- barium sulfide BaS₃ (#113), gap: HSE06, wavelength: 589, thickness: 500: r²SCAN with independent particles and HSE06's gap, at long wavelengths zero-frequency IPA refractive index n(0) 2.35, static birefringence Δn (IPA) 0.143
- Y₃P₂Se (#71): DFT-PBEsol ρph(300 K) along the most conductive axis 14.62 μΩ·cm, electrical resistivity anisotropy ratio (max/min) 1.07, resistivity due to phonon scattering at 77 K, calculated with Ziman's formula 1.83 μΩ·cm, temperature coefficient of the phonon-limited resistivity at 300 K 0.381 % per K, electron mean free time in the Drude model at 300 K 16.8 fs, plasma frequency (PBEsol) 4.39 eV